First-principles data

FeTaSi (Pnma) | r²SCAN | ρ 10.77 g/cc | energy relative to competing phases -64 meV/atom | energy of cohesion 6.27 eV per atom | N(EF) 0.57 per eV per atom
β-NaFeO2-type CdGeN₂ | r²SCAN | ρ 6.74 g/cc | energy relative to competing phases -7 meV/atom | energy of cohesion 3.74 eV per atom
Al₆Cd₄O₁₂Te (I4̄3m) | r²SCAN | ρ 4.27 g/cc | energy relative to competing phases -15 meV/atom | energy of cohesion 5.25 eV per atom
In₃HgBa₂ (Cm) | r²SCAN | ρ 7.03 g/cc | energy relative to competing phases 10 meV/atom | energy of cohesion 2.59 eV per atom | N(EF) 0.41 per eV per atom
Lu₂Se (P6₃/mmc) | r²SCAN | ρ 9.28 g/cc | energy relative to competing phases 31 meV/atom | energy of cohesion 4.90 eV per atom | N(EF) 0.62 per eV per atom
Ga₆Fe₆Sc (Immm) | r²SCAN | ρ 7.37 g/cc | energy relative to competing phases -24 meV/atom | energy of cohesion 4.05 eV per atom | N(EF) 0.40 per eV per atom
Al₂Zn₃S₆ (R3) | r²SCAN | ρ 3.23 g/cc | energy relative to competing phases 25 meV/atom | energy of cohesion 3.75 eV per atom
GaY₃O₆ (Cmc2₁) | r²SCAN | ρ 5.42 g/cc | energy relative to competing phases 1 meV/atom | energy of cohesion 6.67 eV per atom
Sc₄SiTe₃ (P2/c) | r2SCAN+rVV10 | ρ 5.08 g/cc | energy relative to competing phases 3 meV/atom | energy of cohesion 4.90 eV per atom | N(EF) 0.45 per eV per atom
Hf5BN4 (I4/m) | r²SCAN | ρ 13.23 g/cc | energy relative to competing phases -1 meV/atom | energy of cohesion 7.43 eV per atom | N(EF) 0.23 per eV per atom
CaO3 (Aea2) | r2SCAN+rVV10 | ρ 3.08 g/cc | energy relative to competing phases 83 meV/atom | energy of cohesion 4.29 eV per atom
SnCu₂Te₃ (Imm2) | r2SCAN+rVV10 | ρ 6.16 g/cc | energy relative to competing phases 18 meV/atom | energy of cohesion 3.36 eV per atom | N(EF) 0.07 per eV per atom [measured: SnCu2Te3 (cubic, F-43m): density = 6.29 g/cm³ (X-ray density from lattice parameters)]
SnNi₃ (P6₃/mmc) | r²SCAN | ρ 9.77 g/cc | energy relative to competing phases 8 meV/atom | energy of cohesion 4.43 eV per atom | N(EF) 0.51 per eV per atom
Au₃Pa (Fm3̄m) | r²SCAN | ρ 16.68 g/cc | energy relative to competing phases 44 meV/atom | energy of cohesion 4.57 eV per atom | N(EF) 1.26 per eV per atom
Al₃CuY₂ (R3̄m) | r²SCAN | ρ 4.63 g/cc | energy relative to competing phases 25 meV/atom | energy of cohesion 4.33 eV per atom | N(EF) 0.59 per eV per atom
ordered Ba₀.₅Sr₀.₅Pb₃ (P3m1) | r²SCAN | ρ 9.18 g/cc | energy relative to competing phases 18 meV/atom | energy of cohesion 3.05 eV per atom | N(EF) 0.38 per eV per atom
Bi₂TeS₂ (R3m) | r2SCAN+D4 | ρ 6.97 g/cc | energy relative to competing phases 21 meV/atom
ZnBeGe₂As₄ (I4̄2m) | r²SCAN | ρ 5.12 g/cc | energy relative to competing phases 15 meV/atom | energy of cohesion 3.29 eV per atom
Ge₃AsP₂ (C2/m) | rev-vdW-DF2 | ρ 4.45 g/cc | energy relative to competing phases 6 meV/atom
Ba₂GeTe₂Se₂ (P2₁/m) | r2SCAN+rVV10 | ρ 5.34 g/cc | energy relative to competing phases -10 meV/atom | energy of cohesion 4.16 eV per atom
Mo₅Nb₃ (P4/mmm) | r²SCAN | ρ 9.58 g/cc | energy relative to competing phases -2 meV/atom | energy of cohesion 6.04 eV per atom | N(EF) 0.45 per eV per atom
Zr4Co2In5 (P2/m) | r²SCAN | ρ 7.86 g/cc | energy relative to competing phases -8 meV/atom | energy of cohesion 4.42 eV per atom | N(EF) 0.34 per eV per atom
Bi₄ZnLa₂ (P4̄m2) | r2SCAN+rVV10 | ρ 9.20 g/cc | energy relative to competing phases -8 meV/atom | energy of cohesion 3.68 eV per atom | N(EF) 0.32 per eV per atom
Rh2MoO6 (P42/mnm) | r²SCAN | ρ 6.85 g/cc | energy relative to competing phases -13 meV/atom | energy of cohesion 5.16 eV per atom | N(EF) 0.27 per eV per atom
BaCa2O3 (P-3m1) | r²SCAN | ρ 4.58 g/cc | energy relative to competing phases 89 meV/atom | energy of cohesion 5.43 eV per atom
Cd₃Te₂S (Cc) | r²SCAN | ρ 5.47 g/cc | energy relative to competing phases 20 meV/atom | energy of cohesion 2.41 eV per atom
TiS₃ (P2₁/m) | r2SCAN+rVV10 | ρ 3.22 g/cc | energy relative to competing phases -25 meV/atom | energy of cohesion 4.70 eV per atom [measured: density = 3.25 g/cm³ (x-ray)]
Mo₇Ti (P4/mmm) | r²SCAN | ρ 9.57 g/cc | energy relative to competing phases 5 meV/atom | energy of cohesion 5.60 eV per atom | N(EF) 0.49 per eV per atom
rock-salt LaTe (Fm-3m) | r²SCAN | ρ 6.46 g/cc | energy relative to competing phases -105 meV/atom | energy of cohesion 4.94 eV per atom | N(EF) 0.71 per eV per atom [measured: density = 6.68 g/cm³ (cubic, theoretical density)]
half-Heusler ScPtSb (F-43m) | r²SCAN | ρ 9.38 g/cc | energy relative to competing phases -265 meV/atom | energy of cohesion 5.39 eV per atom
CuGe (Imma) | r²SCAN | ρ 7.40 g/cc | energy relative to competing phases 133 meV/atom | energy of cohesion 3.75 eV per atom | N(EF) 0.25 per eV per atom
Co₂Sc₆Si (P6̄2m) | r²SCAN | ρ 3.92 g/cc | energy relative to competing phases 163 meV/atom | energy of cohesion 4.46 eV per atom | N(EF) 0.79 per eV per atom